[MS2] NaRhSSe [R3m]: computed band gap E_g = 1.23 eV
[HSE06] ordered AgGaSe0.5S0.5Te [#5]: cell parameter a = 12.81 Å, b-axis length = 6.296 Å, c-axis length = 6.027 Å, ρ = 5.551 g/cm^3, average nearest-neighbour interatomic distance = 2.480 Å, β (conventional cell) = 117.4 °
[HSE06] Mo5W2Zr [#139] (remark: without LO-TO splitting): maximum zone-center phonon frequency (no LO-TO splitting) = 275 cm^-1
[r²SCAN] Pb5GeTe6 [#12]: heat of formation = -0.41 eV atom⁻¹
[LDA] rhombohedral Ni3Se2: DOS within ~0.2 eV of E_F = 0.422 states/eV per atom
[LDA] Ba2GeO4 [#40], cell parameters taken from Sr2GeO4: computed direct gap E_g,dir = 3.875 eV
[PBEsol] Zr4CN3 [#166], pressure: 9 GPa: lowest zone-centre optic mode frequency (negative when imaginary) = 135.5 cm^-1
[PET-OMat-S (machine-learned potential)] TaPd [P4/nmm], -1.5% biaxial strain in the (001) plane: E_strained − E_unstrained = 6.260 meV/atom, average in-plane normal stress (+ tensile, − compressive) = -3.863 GPa
[SCAN] CsMgP [P4/nmm]: heat of formation = -0.79 eV atom⁻¹
[rVV10] AgHSe [#39], +2% (100) biaxial strain: computed direct gap E_g,dir = 1.642 eV
[HSE06] Bi3SbS4O4 [#38]: computed band gap E_g = 0.72 eV
[SCAN+rVV10] ordered Sr0.5Ca0.5CO3 [#148] (remark: doubtful: the cell and its end members may not have kept one structure): enthalpy of mixing ΔH_mix from the R-3c end members CaCO3 and SrCO3 = -4.740 meV/atom
[rigid-ion Morse (force field)] ZnSiO3 [Amm2] (remark: without LO-TO splitting): maximum zone-center phonon frequency (no LO-TO splitting) = 961 cm^-1
[GFN1-xTB (tight binding)] Sn2Ge9C [#156]: lowest zone-centre optic mode frequency (negative when imaginary) = -44.80 cm^-1
[PBEsol+D3(BJ)] MgIn2Se4 [P-42m]: volume = 26.9 Å^3/atom
[SevenNet-0 (machine-learned potential)] HfMoSi2C4 [P3m1]: lowest zone-centre optic mode frequency (negative when imaginary) = 52.43 cm^-1
[r²SCAN] SnSi5 [#36]: reciprocal of the direction-averaged inverse hole effective mass = 0.290 m_0, VRH shear modulus G = 44.48 GPa, isotropic Young's modulus in the Voigt–Reuss–Hill (VRH) scheme = 110.9 GPa, Voigt-Reuss-Hill Poisson ratio ν_VRH = 0.246, Vickers hardness H_V from an empirical formula = 6.717 GPa
[r²SCAN] GaFe7 [#139], +3% biaxial strain in (110), no Poisson relaxation: average nearest-neighbour interatomic distance = 2.528 Å, shortest center-to-vertex distance in the Fe coordination polyhedron = 2.517 Å, maximum first-shell Fe–neighbour separation r_max = 3.042 Å
[HSE06] Cu7Ru [#225]: computed band gap E_g = 0.00 eV
[r²SCAN] ordered BaMgSe0.5S1.5 [#25]: lowest zone-centre optic mode frequency (negative when imaginary) = 49.28 cm^-1, mean high-frequency relative permittivity = 4.716, directionally averaged long-wavelength refractive index = 2.172
[rVV10] ordered In0.75Al0.25As0.75P0.25 [#160] (remark: doubtful: it includes the strain energy of another functional's geometry): heat of formation = -0.25 eV atom⁻¹
[r²SCAN] ordered Cd0.75Hg0.25Se [#8]: average distance between Cd and its 4 nearest neighbours = 2.657 Å, average distance between Hg and its 4 nearest neighbours = 2.677 Å
[r²SCAN] Sn2CdBeSbAs3 [#8], -2.4% (001) biaxial strain: volume = 25.9 Å^3/atom
[r²SCAN] TaPdIn [Cmcm]: DOS within ~0.2 eV of E_F = 0.377 states/eV per atom, intraband plasma frequency ω_p (isotropic average) = 3.552 eV, orientation-averaged ρλ product = 19.68 10⁻¹⁶ Ω m²